First-principles data

At the r2SCAN+rVV10 level, the reaction La-O + CH3OH → La-OCH3 + H-O of one molecule with one La-O bond in LaAlO3 in non-crystalline form (at one 2.68 Å bond picked as typical, with the attacked La bonded to 6 O, and the leaving O to 1 Al and 3 La at angles of 92°, 100° and 141° to the bond, in the product) (remark: a learned potential made the glass; other bonds change too; the attacked bond doesn't fully break) shows a distance from the attacked La to the leaving O of 2.75 Å, a distance from the attacked La to the molecule's O of 2.89 Å, a distance from the molecule's O to the transferred H of 3.19 Å and a distance from the leaving O to the transferred H of 0.99 Å.